DFT results

crystal  space group  theory  result
TiCoSi  P21/m  DFT (r2SCAN)  resistivity times mean free path along worst axis 87.7 ×10⁻¹⁶ Ω m²; spin polarisation of current 9 %
AuPd9Nb2  P4/mmm  DFT (r2SCAN)  resistivity times mean free path along worst axis 64.2 ×10⁻¹⁶ Ω m²
Er2CuGe6  Amm2  DFT (r2SCAN)  resistivity times mean free path along worst axis 36.0 ×10⁻¹⁶ Ω m²
Al2Nb3Hf3  Pmmm  DFT (r2SCAN)  resistivity times mean free path along worst axis 19.5 ×10⁻¹⁶ Ω m²
InAu2Er2  P4/mbm  DFT (r2SCAN)  resistivity times mean free path along worst axis 28.4 ×10⁻¹⁶ Ω m²
IrAl6Ge2  P-62m  DFT (r2SCAN)  resistivity times mean free path along worst axis 29.2 ×10⁻¹⁶ Ω m²
La2YRhAl3Si2  Amm2  DFT (r2SCAN)  resistivity times mean free path along worst axis 39.8 ×10⁻¹⁶ Ω m²
In4La3Ge  I4/mcm  DFT (r2SCAN)  resistivity times mean free path along worst axis 31.5 ×10⁻¹⁶ Ω m²
Au3Mg2  Fdd2  DFT (r2SCAN)  resistivity times mean free path along worst axis 15.8 ×10⁻¹⁶ Ω m²
In2Cs2Br5  Ima2  r²SCAN+rVV10  resistivity times mean free path along worst axis 368 ×10⁻¹⁶ Ω m²
Co2Te3  R-3c  DFT (r2SCAN)  resistivity times mean free path along worst axis 41.5 ×10⁻¹⁶ Ω m²; spin polarisation of current 92 %
CoY2Ge3  Pmm2  DFT (r2SCAN)  resistivity times mean free path along worst axis 85.3 ×10⁻¹⁶ Ω m²
BaPtGa6  P4/mmm  DFT (r2SCAN)  resistivity times mean free path along worst axis 40.7 ×10⁻¹⁶ Ω m²
In4Ni2Y  Pnma  DFT (r2SCAN)  resistivity times mean free path along worst axis 43.7 ×10⁻¹⁶ Ω m²
Ru2MgGe2  P4/mbm  DFT (r2SCAN)  resistivity times mean free path along worst axis 16.7 ×10⁻¹⁶ Ω m²
Pt3Y2Si2  Pbam  DFT (r2SCAN)  resistivity times mean free path along worst axis 49.1 ×10⁻¹⁶ Ω m²
PtCaGe2Si  I4mm  DFT (r2SCAN)  resistivity times mean free path along worst axis 17.2 ×10⁻¹⁶ Ω m²
Pd2LaSr  P21/m  DFT (r2SCAN)  resistivity times mean free path along worst axis 22.5 ×10⁻¹⁶ Ω m²
ordered YTe0.5Se0.5  P63/mmc  r²SCAN+rVV10  resistivity times mean free path along worst axis 68.2 ×10⁻¹⁶ Ω m²
Ta5ScC5  C2/m  DFT (r2SCAN)  resistivity times mean free path along worst axis 24.1 ×10⁻¹⁶ Ω m²
Ga2Ni3Fe  P-3m1  DFT (r2SCAN)  resistivity times mean free path along worst axis 17.1 ×10⁻¹⁶ Ω m²
OsNbTe4  Pmn21  r²SCAN+rVV10  resistivity times mean free path along worst axis 148 ×10⁻¹⁶ Ω m²
ZrTa14W  Cmmm  DFT (r2SCAN)  resistivity times mean free path along worst axis 7.90 ×10⁻¹⁶ Ω m²
AgCa2Sb2  C2/m  r²SCAN+rVV10  resistivity times mean free path along worst axis 367 ×10⁻¹⁶ Ω m²
Y3Cu5  Cmcm  DFT (r2SCAN)  resistivity times mean free path along worst axis 29.0 ×10⁻¹⁶ Ω m²
Rh3Ti2  I4/mmm  DFT (r2SCAN)  resistivity times mean free path along worst axis 12.9 ×10⁻¹⁶ Ω m²
Pd5CuAl6  Cmmm  DFT (r2SCAN)  resistivity times mean free path along worst axis 12.0 ×10⁻¹⁶ Ω m²
Pd3NiZrHf2As4  Pm  DFT (r2SCAN)  resistivity times mean free path along worst axis 297 ×10⁻¹⁶ Ω m²
Sc4SiPTe2  P2/m  DFT (r2SCAN)  resistivity times mean free path along worst axis 40.0 ×10⁻¹⁶ Ω m²
RhCaSr3  Ima2  DFT (r2SCAN)  resistivity times mean free path along worst axis 37.8 ×10⁻¹⁶ Ω m²
Au3Ba2Ge5  Ibam  DFT (r2SCAN)  resistivity times mean free path along worst axis 51.4 ×10⁻¹⁶ Ω m²
AlMn3Ta2  P63/mmc  DFT (r2SCAN)  resistivity times mean free path along worst axis 43.9 ×10⁻¹⁶ Ω m²